Simulation summary

According to WC, tetragonal RuPt [P4/mmm, tetragonal] (-0.8% isotropic strain within the (001) plane) has a density of states N(E) averaged over approximately EF ± 0.2 eV of 1.363 states/eV per atom, a mean carrier speed at the Fermi energy of 4.783 10⁵ m/s, a strain energy Es of 2.553 meV atom⁻¹ and an avg. in-plane stress (+ = tension) of -3.679 GPa.